Calculations on trigonal CdSc2SnO6 (P-3m1) with MACE-MPA-0+D3(BJ) (machine-learned potential) yield a shear modulus (Hill average) of 22.21 GPa, a Young's modulus (Hill average) of 61.65 GPa, an elastic constant C11 of 181.6 GPa, an elastic constant C12 of 116.6 GPa, an elastic constant C13 of 79.78 GPa and an elastic constant C33 of 73.65 GPa.